First-principles data

| formula | space group | method | average distance from the Br site to the atoms in its nearest-neighbour shell [Å] |
|---|---|---|---|
| C₁₀Br₈N₂ | P2₁/c | r²SCAN+D3(BJ) | 1.945 |
| RbAsBr4 | C2 | DFT-PBEsol | 2.505 |